Formula; Space group; System; Theory; net spin moment [μB/atom]; experiment
cobalt metal (Co); No. 225; ferromagnetically ordered; RPBE; 1.7; saturation moment per atom = 1.7 μB (close-packed cubic)